BiSbTe$_{3}$, neutral bismuth-on-antimony antisite defect in a sheet, 20-atom simulation cell / DFT-LDA / ionization potential: 5.5 eV